bare r-TiO2(110) (rutile phase), surface O atom (bonded to 2 Ti, and to Hf of the adsorbate; level with the adsorbate-free surface's top heavy atom; one of 2 alike) beside the adsorbed product of the step HfCl4 → HfCl3* + Cl*, coverage 0.87 × 10¹⁴ cm⁻² by r2SCAN+rVV10 (remark: the product may have lower forms) => minimum bond distance r_min(O–Ti) 1.94 angstrom, d_max(O–Ti) 2.05 angstrom, d(O–Hf_ads) 2.03 angstrom